First-principles data

formula; system; theory; remark; thermodynamic transition level ε(+1/-1) relative to the valence band maximum of amorphous Al2O3 [eV]
F-decorated O vacancy near the interface of amorphous Al2O3 on amorphous SiO2; in the amorphous Al2O3, 5.2 Å away from interface 1; HSE06; "one site in one model; the glass itself may hold the carrier; includes a wider rearrangement of the stack; this method missed its lab check"; 5.11